Simulation summary

DFT (r2SCAN) predicts that RhTbGe (space group Pnma, No. 62) has a ΔEf of -1.06 eV atom⁻¹.